First-principles data

crystal & space group & theory & remark & result \\
\hline
La2WO6 & P212121 & r²SCAN & - & incompressibility 119 GPa \\
CsPbI₂F & P4/mmm & r2SCAN+SOC & - & hole-band spin splitting 0.00 meV; linear-in-k valence-band spin-splitting parameter 0.00 eV Å; conduction band spin-splitting energy 0.00 meV; conduction-band spin-splitting constant α 0.00 eV Å \\
Ti₂CoNiRh₂Al₂ & P-4m2 & r²SCAN & - & average Bader charge of Ti 1.47 e; average Bader charge of Co -0.92 e; average Bader charge of Ni -1.00 e; average Bader charge of Rh -2.22 e; average Bader charge of Al 1.72 e \\
ZrCoB₄ & Pbam & r²SCAN & - & magnitude of C_Q(Co) 38.1 MHz; highest-frequency Co NQR line 7.66 MHz \\
Rb₄Ca₃Br₁₀ & I4/mmm & r2SCAN+rVV10 shifted to the HSE06 gap & - & refractive index perpendicular to the c axis at 589 nm 1.71; refractive index n_c at 589 nm 1.72 \\
CoO₂ (cobalt(IV) oxide) & C2/m & HSE06 & - & calculated band-gap energy 1.0 eV \\
Y₃RhO₆ & R-3 & r²SCAN & - & NN Rh–O separation 2.06 Å; NN Y–O separation 2.22 Å \\
Rh₄Zn₃Al & P4/mmm & r²SCAN & - & average Bader charge of Rh -0.87 e; average Bader charge of Zn 0.46 e; average Bader charge of Al 2.10 e \\
WRh₃ & P6₃/mmc & r²SCAN & - & reflectivity for light of wavelength 450 nm 68 %; reflectivity for light of wavelength 550 nm 63 %; reflectivity for light of wavelength 633 nm 63 %; reflectivity for light of wavelength 650 nm 63 % \\
Rb₃Zr₂P₅S₁₈ & Cc & r2SCAN+rVV10 & - & average Bader charge of Rb 0.87 e; average Bader charge of Zr 2.17 e; average Bader charge of P 1.64 e; average Bader charge of S -0.84 e \\
Li₄WO₅ & P-1 & r²SCAN & - & elastic stiffness C11 225 GPa; elastic stiffness C12 29.3 GPa; elastic stiffness C13 42.5 GPa; elastic stiffness C22 195 GPa; elastic stiffness C23 42.4 GPa; elastic stiffness C33 212 GPa \\
LaYRh & P2₁/c & r²SCAN & metallic, and in good metals electrons carry most of the heat & ratio of bulk modulus to shear modulus 3.13; longitudinal wave velocity 3.62 km s⁻¹; transverse acoustic velocity 1.71 km s⁻¹; average speed of sound 1.93 km s⁻¹; θ_Debye 184 K; minimum lattice thermal conductivity κ_min 0.40 W/m-K \\
SrPtAuSb₂ & P2₁/m & r²SCAN & - & Sr 4d partial density of states at the Fermi level per eV per Sr atom 0.16; Pt 5d partial density of states at the Fermi level per eV per Pt atom 0.21; Au 5d partial density of states at the Fermi level per eV per Au atom 0.080; Sb 5s partial density of states at the Fermi level per eV per Sb atom 0.031; Sb 5p partial density of states at the Fermi level per eV per Sb atom 0.33 \\
AlPSe₄ & I222 & r2SCAN+rVV10 & - & elastic stiffness C11 96.7 GPa; elastic stiffness C12 0.2 GPa; elastic stiffness C13 7.7 GPa; elastic stiffness C22 14.6 GPa; elastic stiffness C23 11.1 GPa; elastic stiffness C33 15.5 GPa \\
YAu₂Zn₉ & I4₁/amd & r²SCAN & - & average Bader charge of Y 1.70 e; average Bader charge of Au -1.07 e; average Bader charge of Zn 0.05 e \\
Ag4Sb3S8 & R-3m & r²SCAN & - & calculated SOC-corrected band gap 0.00 eV \\
Mn₂PS₆ & P-31m & r2SCAN+rVV10 & - & ratio of bulk modulus to shear modulus 1.41; longitudinal wave velocity 4.98 km s⁻¹; transverse acoustic velocity 3.01 km s⁻¹; average speed of sound 3.32 km s⁻¹; θ_Debye 378 K; minimum lattice thermal conductivity κ_min 0.89 W/m-K \\
Ti₄AgIn & Cmmm & r²SCAN & - & ε′(633 nm) -0.31; dielectric loss factor ε″ at 633 nm wavelength 24 \\
GaTh₅Se₄ & I4/m & r2SCAN+rVV10 & - & EFG V_zz (Ga) 3.49 ×10²¹ V/m²; EFG asymmetry (Ga) 0.00; magnitude of C_Q(Ga) 14.4 MHz; highest-frequency Ga NQR line 7.21 MHz; EFG V_zz (Se) 1.00 ×10²¹ V/m²; EFG asymmetry (Se) 0.15 \\
CaMgAu & Pnma & r²SCAN & - & magnitude of C_Q(Mg) 2.71 MHz; highest-frequency Mg NQR line 0.805 MHz \\
AgIO2F2 & Cmcm & r2SCAN+rVV10 & - & EFG V_zz (Ag) -10.5 ×10²¹ V/m²; EFG asymmetry (Ag) 0.33; EFG V_zz (I) -65.8 ×10²¹ V/m²; EFG asymmetry (I) 0.77; magnitude of C_Q(I) 1095 MHz; highest-frequency I NQR line 301 MHz \\
CsAl(SO₄)₂ (anhydrous cesium alum) & P-3m1 & r2SCAN shifted to the HSE06 gap & - & refractive index perpendicular to the c axis at 589 nm 1.54; refractive index n_c at 589 nm 1.55 \\
ScMgZn₁₀ & Pmmm & r²SCAN & - & L* (CIELAB colour) 82; a* (CIELAB colour) 1; colour coordinate b* -3; C*_ab 3 \\
In₃Sn₄Bi & Pmn2₁ & r²SCAN & - & calculated band-gap energy 0.0 eV \\